Computed values

Formula, Symmetry, Method, Remark, Harmonic average of the effective mass of holes over crystal directions [m₀]
orthorhombic Mg₂CdZn₂O₅, Imm2, HLE16, doubtful, 1.601